DFT results

compound & system & method & remark & quadrupole coupling C_Q of ¹⁷O [MHz] & field-gradient asymmetry η \\
\hline
low-density amorphous structure of InGaZnO$_{4}$ at 5.53 grams per cubic centimetre & O atom (of a hydroxyl; neighbours Zn at 1.91 Å (which has 4 O), Zn at 1.97 Å (3 O); H at 1.002 Å; 1.0 Å from the defect) at interstitial H (charge -1; as a hydroxyl; nearest metals Zn at 2.4 Å, Zn at 2.5 Å, Zn at 2.7 Å, In at 3.2 Å and Ga at 3.3 Å) & LAK on r2SCAN geometries & such values missed their lab check; a learned potential made the glass; it may ionize in a larger cell; metals trap two of the electrons, and in HSE06 such forms are almost never as stable as charge +1; includes a lasting rearrangement of the glass; the sign means little, as η is near 1 & -3.90 & 0.82 \\